Simulation summary

OH-terminated amorphous SiO2 (4.1 OH nm⁻²), band of the antisymmetric deformation of CH3 bonded to Si (4 modes per cell) at the reacting site after the step O-H* + SiMe3(NC4H8) → O-SiMe2(NC4H8)* + CH4, 1.5 nm² per periodic cell; r²SCAN+rVV10 (remark: not checked against measurements; one small patch, and a learned potential made the glass; the product may have lower forms); integrated IR absorption intensity per cell, polarised along the surface normal 8.8 km/mol
OH-terminated amorphous InGaZnO4 (6.9 OH nm⁻²), band of the symmetric Mo-O stretch of O bonded to Mo (one mode per cell) at the reacting site before the step O-MoO2Cl* + H2O → O-MoO2(OH)* + HCl (earlier: MoO2Cl2 binds at O-H and loses Cl as HCl), 1.2 nm² per periodic cell; r²SCAN+rVV10 (remark: not checked against measurements; one small patch, and a learned potential made the glass); integrated IR absorption intensity per cell, polarised along the surface normal 38 km/mol
(10-10) surface of β-Si3N4 bearing 4.5 NH2 and 4.5 NH per square nanometer, band of the bend of NH bonded to two Si (one mode per cell) at the reacting site after the step N-H* + SiMe3(NMe2) → N-SiMe3* + HNMe2, 1.3 nm² per periodic cell; HSE06-D3(BJ) (remark: not checked against measurements; the product may have lower forms); integrated IR absorption intensity per cell, polarised along the surface normal 70 km/mol
Si(001)-(2×1) slab with the remaining surface sites passivated by hydrogen, band of the Ge-H stretch of GeH2 bonded to two Si (the lower in wavenumber of 2 such; one mode per cell) at the reacting site before the step Cl* + H* → HCl(g) (with one atom from each of two neighbouring top atoms that aren't dimerised (GeH-Cl and GeH-H); each site atom also has an outer H), 2.4 nm² per periodic cell; rev-vdW-DF2 (remark: not checked against measurements); integrated IR absorption intensity per cell, polarised along the surface normal 4.3 km/mol
hydroxylated α-Al2O3(0001) surface with 15.3 bridging OH groups per nm², band of the O-H stretch of weakly hydrogen-bonded OH bonded to two Al (the lower in wavenumber of 2 such; one mode per cell) at the reacting site before the step O-SiMe3* + Al2Me6 → O-Al2Me5* + SiMe4 (earlier: SiMe3(NMe2) binds at O-H and loses NMe2 as HNMe2), 1.4 nm² per periodic cell; r²SCAN+rVV10 (remark: not checked against measurements); integrated IR absorption intensity per cell, polarised along the surface normal 13 km/mol